Simulation summary

DFT-PBEsol run on ordered Si2.25Ge0.75N4 in P1, #1 finished: atomic volume = 11.0 Å3/atom
DFT-PBEsol run on β-TaNO finished: θD from elastic constants = 535.8 K
HSEsol run on Ru2Ni3 intermetallic in C2/m, #12 finished: magnetization M = 0.66 μB/atom
DFT-PBEsol run on Ti6NbV2Zn3 intermetallic in Cmmm, #65 finished: ρ_calc = 6.162 g cm⁻³, ⟨dNN⟩ = 2.657 angstrom, lattice parameter along the a axis = 4.477 angstrom, unit-cell parameter b = 13.45 angstrom, cell length c = 6.070 angstrom, avg. distance from V to its 8 NNs = 2.667 angstrom
DFT-PBEsol run on VTa5Pt2 intermetallic in P-4m2, #115 (remark: without LO-TO splitting) finished: top zone-centre optical mode = 271 1/cm
DFT-PBEsol run on magnesium zirconium oxide (MgZrO3) in R3c, #161 finished: polycrystalline shear modulus in the Voigt-Reuss-Hill approximation = 83.87 GPa, Young's modulus (Voigt–Reuss–Hill average) = 213.8 GPa, stiffness matrix element C11 = 289.5 GPa, stiffness matrix element C12 = 126.7 GPa, stiffness matrix element C13 = 93.62 GPa
rVV10 run on ordered Tl2S0.5Se0.5 in C2/m, #12 finished: atomic volume = 32.3 Å3/atom
HSE12s+SOC run on ordered Sr0.5Ca0.5AuGa in P-3m1, #164 finished: frequency of the lowest Γ-point optical mode (negative values denote imaginary frequencies) = 54.37 1/cm